Simulation summary

DFT (PBEsol) predicts that the GaIrSrBa (11-20) surface (space group R3m, No. 160) (slab thickness = 4.3 Å) (remark: doubtful) has a DOS within ~0.2 eV of EF of 0.682 states/eV per atom.